compound & system & method & remark & result \\
\hline
amorphous In-Ga-Zn oxide (In:Ga:Zn = 3:2:1) & O atom (bonded to 1 In, 1 Ga and 2 Zn at 1.91 to 2.14 Å), defect-free, quenched sample 3 & r2SCAN with semicore states & such values missed their lab check; a learned potential made the glass & ¹⁷O QCC (C_Q) -1.68 MHz \\
amorphous In-Ga oxide (In:Ga = 1:1) & O atom (bonded to 3 In; 2.70 Å from the defect) at an O vacancy with one H 3.7 Å away (charge -1; as H on metal; the missing O was bonded to 1 In and 2 Ga; the metals nearest to the vacant site are In at 1.5 Å, In at 2.0 Å, In at 2.4 Å, In at 3.3 Å and Ga at 3.3 Å) & LAK on r2SCAN geometries & such values missed their lab check; a learned potential made the glass; it may ionize in a larger cell; metals trap two of the electrons, and in HSE06 such forms are almost never as stable as charge +1 & ¹⁷O QCC (C_Q) 4.55 MHz \\
non-crystalline In–Ga–Zn oxide with [In]:[Ga]:[Zn] = 2:3:1 & O atom (bonded to 3 In and 1 Ga; 2.48 Å from the defect) at interstitial H (charge -1; as H on metal; nearest metals Ga at 1.7 Å, In at 2.2 Å, Ga at 2.8 Å, Zn at 2.9 Å and In at 3.0 Å) & HSE06 on r2SCAN geometries & such values missed their lab check; a learned potential made the glass; usually not the lowest form at this charge; includes a lasting rearrangement of the glass; the sign means little, as η is near 1 & ¹⁷O QCC (C_Q) -2.29 MHz \\
amorphous In-Ga-Zn oxide (In:Ga:Zn = 1:4:1) & O atom (bonded to 3 Ga and 1 Zn; 3.13 Å from the defect) at an O vacancy (charge 0; the missing O was bonded to 1 In, 2 Ga and 1 Zn; nearest metals Ga at 1.5 Å, Zn at 1.7 Å, Ga at 2.3 Å, In at 2.3 Å and Ga at 3.5 Å) & LAK on r2SCAN geometries & such values missed their lab check; a learned potential made the glass; the sign means little, as η is near 1 & ¹⁷O QCC (C_Q) 2.98 MHz \\
melt-quenched amorphous InGaZnO$_4$ (quench rate 270 K/ps) & O atom (bonded to 1 Ga and 2 Zn; to 1 Ga and 3 Zn without the defect; 2.72 Å from the defect) at an O vacancy with one H 3.6 Å away (charge -1; as H on metal; the missing O was bonded to 2 In and 1 Ga; the metals nearest to the vacant site are Zn at 1.5 Å, In at 1.9 Å, Zn at 2.1 Å, Zn at 2.6 Å and Ga at 3.0 Å) & r2SCAN meta-GGA & such values missed their lab check; a learned potential made the glass; metals trap two of the electrons, and in HSE06 such forms are almost never as stable as charge +1; includes a lasting rearrangement of the glass & ¹⁷O QCC (C_Q) 5.36 MHz; EFG tensor asymmetry 0.72 \\
amorphous Ga-Zn oxide (Ga:Zn = 2:1) & O atom (bonded to 3 Ga at 1.94 to 1.99 Å), defect-free, quenched sample 3 & LAK on r2SCAN geometries & such values missed their lab check; a learned potential made the glass & ¹⁷O QCC (C_Q) 3.26 MHz \\
amorphous GaZnO_x (Ga/Zn = 5/1) & O atom (bonded to 3 Ga; 2.47 Å from the defect) at interstitial H (charge -1; as H on metal; nearest metals Ga at 1.6 Å, Ga at 2.1 Å, Ga at 2.5 Å, Ga at 3.0 Å and Ga at 3.7 Å) & HSE06 on r2SCAN geometries & such values missed their lab check; a learned potential made the glass; usually not the lowest form at this charge; includes a lasting rearrangement of the glass & ¹⁷O QCC (C_Q) 5.87 MHz \\